With SevenNet-l3i5 (machine-learned potential), we obtain for Li2BeGe (Imm2) a compression modulus of 73 GPa. Calculations on the (101) surface of ZrTa2Fe3 (P4/mmm) (11.6 Å film) with mTASK yield a magnetization M of 0.58 μB per atom. With rVV10, we obtain for a neutral Ag-on-Ni antisite in ZrNi4Ag (F-43m) (24 atoms per supercell) a density of electronic states g(E) within roughly 0.4 eV on either side of the Fermi level of 0.749 states/eV per atom. With HISS, we obtain for the (110) surface of YbPb (P4/mmm) (10.0 Å film) (remark: doubtful: it includes the strain energy of another functional's geometry) a surface energy per unit area of 0.52 J/m^2. Calculations on RbNbCl6 (R-3) with AM05 (remark: doubtful: it includes the strain energy of another functional's geometry) yield a formation enthalpy of -1.45 eV atom⁻¹. Calculations on BaCo2Ga5(010) surface (Immm) (17.2 Å thick film) with r²SCAN yield an average distance from each atom to its closest neighbor of 2.461 Å, a slab thickness between the outermost nuclei of 15.99 Å and a minimum distance between any two atoms of 2.244 Å. With LDA, we obtain for a Re substitutional on Cd in cadmium diarsenide (CdAs2) (I4122) (1 out of 8) (remark: doubtful: it includes the strain energy of another functional's geometry) a substitutional energy of 3.36 eV. With r²SCAN, we obtain for a Pt substitutional on Ag in Ag4Zn (C2/m) (1 out of 24) a substitutional energy of -0.54 eV. Calculations on the (001) surface of SrCoGe2O6 (C2/c) (7.9 Å film) with HSE12 yield a theoretical bandgap energy of 4.66 eV. With PBEsol, we obtain for a Ge substitutional on Al in normal spinel nickel(II) aluminate (1 out of 16) a substitutional energy of 3.65 eV. With PBEsol, we obtain for FeCo2Ni5 (Cmmm) a formation enthalpy of -0.01 eV atom⁻¹. Calculations on a neutral Ca-on-Y antisite in CaYAgCu (F-43m) (supercell size: 32 atoms, reference: pure elements) with r²SCAN yield an E_form of 0.13 eV. Calculations on the neutral Ca vacancy (13-fold site) in Ca5In2 (C2/c) (28 atoms per supercell) with r²SCAN yield an average outward displacement of the defect's nearest neighbors of -0.023 Å and a maximum host-atom displacement Δr_max of 0.390 Å. With PET-OMat-S (machine-learned potential), we obtain for a neutral Sn vacancy in Pb2SnBr6 (R-3m) (36-atom cell, from the pure elements) (remark: doubtful: it includes the strain energy of another functional's geometry) an E_form of 1.84 eV. Calculations on a neutral As-on-Sb antisite in Sc2AsSb (P63/mmc) (32-atom cell) with r²SCAN yield an average outward displacement of the defect's nearest neighbors of -0.101 Å and a maximum host-atom displacement Δr_max of 0.101 Å. Calculations on a sheet of Sn3Ge2S2Se8 (Cm) (2 layers) with r²SCAN+D3(BJ) yield an energy of cleavage of 0.34 J/m^2.